Simulation summary

zinc monoxide (ZnO), C incorporated on the O sublattice (C(O))
functional: r2SCAN
remark: this charge state isn't settled
carbon Bader net charge at a total defect charge of +6: 2.30 e

cubic Zn7MgSe8 (F-43m, #216), C incorporated on the Mg sublattice (C(Mg)), alloy with ordered site occupancies
functional: r2SCAN
carbon Bader net charge at a total defect charge of +2: -0.41 e
carbon Bader net charge at a total defect charge of +1: -0.43 e
carbon Bader net charge at a total defect charge of 0: -0.15 e